First-principles data

Calculations on the zinc-blende BeTe(110)/tetragonal CuInSe2(110) interface, fit 2 with r²SCAN+rVV10 with dielectric-dependent hybrid r²SCAN band edges (remark: this method missed its lab check) yield a VBO (BeTe − CuInSe2) of -0.35 eV and a CBO (BeTe − CuInSe2) of 1.60 eV.
With r²SCAN+rVV10, we obtain for cubic BaTe(100) covered by cubic AlP(110) an interfacial work of separation of 0.41 J m-2, a minimum interfacial distance of 2.76 Å and an interface dipole potential step ΔV of 1.23 eV.
With HSE06 with spin–orbit coupling, we obtain for Al0.375Ga0.625P0.0625Sb0.9375/CdSe on InAs(110) a VBO (Al0.375Ga0.625P0.0625Sb0.9375 − CdSe) of 1.320 eV, a calculated band gap Eg of Al0.375Ga0.625P0.0625Sb0.9375 of 1.073 eV and a calculated band gap Eg of CdSe of 1.382 eV.
With r²SCAN with HSE06 band edges, we obtain for Na on AlGaN2(10-10) (remark: this method failed its lab check) a ΦBn of 1.63 eV and a ΦBp of 2.55 eV.
Calculations on the hexagonal La(0001)/monoclinic YTaO4(001) interface with r²SCAN+rVV10 with HSE06 band edges (remark: this method failed a lab check: a barrier's change between two metals on one substrate) yield a ΦBn of 0.63 eV and a ΦBp of 5.01 eV.
With r²SCAN+rVV10, we obtain for TiO2(100) (P4_2/mnm) covered by hexagonal CuAlO2(10-10) an interfacial work of separation of 1.52 J m-2, a minimum interfacial distance of 1.81 Å and an interface dipole potential step ΔV of -0.95 eV.
Calculations on Pm-3m TbHg(100) on P63/mcm Hf5Si3(10-10) with r²SCAN+rVV10 yield an interfacial work of separation of 2.82 J m-2, a minimum interfacial distance of 2.88 Å and a contact potential difference Φ(TbHg) − Φ(Hf5Si3) of -0.50 eV.
Calculations on the Si0.8La0.2O1.63N0.18/GaN interface with r²SCAN with hybrid band edges (remark: a learned potential made the glass; this method failed a lab check: barrier for electrons) yield an electron injection barrier of 2.979 eV.
With r²SCAN with HSE06 band edges, we obtain for V2C on top of ZnTe(110) (remark: this method failed its lab check) a ΦBn of 0.88 eV and a ΦBp of 1.08 eV.
Calculations on Pt2Si on top of Si(001), with interfacial W with r²SCAN with HSE06 band edges (remark: this method failed its lab check) yield a ΦBn of 0.57 eV and a ΦBp of 0.55 eV.
Calculations on the Os(0001)–Y2SiO5(−111) interface with r²SCAN+rVV10 with HSE06 band edges yield a ΦBn of 3.38 eV.
Calculations on amorphous Nb0.6Sc0.4O2.1 on GaN with r²SCAN with hybrid band edges (remark: a learned potential made the glass) yield a hole injection barrier of 1.044 eV.
Calculations on Nb5Si3 on InAs(001) with r²SCAN with HSE06 band edges (remark: this method failed its lab check) yield a ΦBn of -0.45 eV and a ΦBp of 0.70 eV.
Calculations on tetragonal PaAs2(001) covered by tetragonal MnIr(112) with r²SCAN+rVV10 yield an interfacial work of separation of 2.73 J m-2, a minimum interfacial distance of 2.49 Å and a contact potential difference Φ(MnIr) − Φ(PaAs2) of -0.31 eV.
Calculations on P-3m1 La2O3(0001) on Pmn21 Ag3AsS4(010) with r²SCAN+rVV10 with HSE06 band edges yield a VBO (La2O3 − Ag3AsS4) of -0.97 eV and a CBO (La2O3 − Ag3AsS4) of 2.71 eV.
With r²SCAN+rVV10 with HSE06 band edges, we obtain for the cubic GeTe(100)/cubic GaAs(110) interface a VBO (GeTe − GaAs) of 0.05 eV and a CBO (GeTe − GaAs) of -0.98 eV.